CuMgInTe3 in C2221 by r²SCAN → shear modulus G 18 GPa, modulus of elasticity 48 GPa
K2Pb2Ge2O7 in P-3 by r²SCAN → shear modulus G 24 GPa, modulus of elasticity 61 GPa
KPrTe4 in P4/nbm by r²SCAN → shear modulus G 17 GPa, modulus of elasticity 41 GPa
AgAsO3 in R-3 by r²SCAN → shear modulus G 32 GPa, modulus of elasticity 88 GPa
Cd3BeS4 in Pmn21 by r²SCAN → shear modulus G 24 GPa, modulus of elasticity 65 GPa
ε-InSe by r2SCAN+rVV10 → shear modulus G 15 GPa, modulus of elasticity 39 GPa
Zr3ZnN in Cmcm by r²SCAN → shear modulus G 85 GPa, modulus of elasticity 211 GPa
beta-LaSc3(BO3)4 in R32 by r²SCAN → shear modulus G 47 GPa, modulus of elasticity 129 GPa
Mg8V5O16 in Cm by r2SCAN+U → shear modulus G 97 GPa, modulus of elasticity 236 GPa
ZrCoGe2 in P4/nmm by r2SCAN+rVV10 → shear modulus G 87 GPa, modulus of elasticity 211 GPa
CaV4O10 in P-1 by r2SCAN+U → shear modulus G 36 GPa, modulus of elasticity 89 GPa
Sn5Se4 in P21/c by r2SCAN+rVV10 → shear modulus G 11 GPa, modulus of elasticity 28 GPa
ordered In0.5Ga0.5Bi in I-42d by PBEsol → shear modulus G 17 GPa, modulus of elasticity 44 GPa
beta-Zn3(PO4)2 in P21/c by r2SCAN+rVV10 → shear modulus G 38 GPa, modulus of elasticity 102 GPa
Co5Si3 in P63/mcm by r²SCAN → shear modulus G 88 GPa, modulus of elasticity 231 GPa
AgGe2As3 in Cc by r²SCAN → shear modulus G 29 GPa, modulus of elasticity 75 GPa
RuGa2 in Fddd by r²SCAN → shear modulus G 100 GPa, modulus of elasticity 254 GPa
chalcopyrite ZnSiN2 by r²SCAN → shear modulus G 128 GPa, modulus of elasticity 321 GPa
K5Bi2As2 in C2/m by r2SCAN+rVV10 → shear modulus G 10 GPa, modulus of elasticity 25 GPa
cubic AgTaO3 by r²SCAN → shear modulus G 102 GPa, modulus of elasticity 266 GPa
TiTeS in P3m1 by r2SCAN+rVV10 → shear modulus G 22 GPa, modulus of elasticity 53 GPa
Sc4RuAl3 in P4/mmm by r²SCAN → shear modulus G 57 GPa, modulus of elasticity 143 GPa
Zr3SiO8 in I-42m by r²SCAN → shear modulus G 40 GPa, modulus of elasticity 114 GPa
RbPd4S2 in Cmmm by r²SCAN → shear modulus G 20 GPa, modulus of elasticity 54 GPa
Pb2O(SO4) in C2/m by r²SCAN → shear modulus G 15 GPa, modulus of elasticity 40 GPa
ScCoSi in Pnma by PBEsol → shear modulus G 84 GPa, modulus of elasticity 212 GPa
Y2Pt in Pnma by r²SCAN → shear modulus G 24 GPa, modulus of elasticity 66 GPa
Fe6CoAl in R-3m by r²SCAN → shear modulus G 92 GPa, modulus of elasticity 234 GPa
Sr3FeMoO7 in I4mm by r2SCAN+U → shear modulus G 66 GPa, modulus of elasticity 169 GPa
ThSc2 in R-3m by r²SCAN → shear modulus G 37 GPa, modulus of elasticity 90 GPa
GdCdSn in P63/mmc by r²SCAN → shear modulus G 36 GPa, modulus of elasticity 91 GPa
Ti2ON in R-3m by r²SCAN → shear modulus G 138 GPa, modulus of elasticity 350 GPa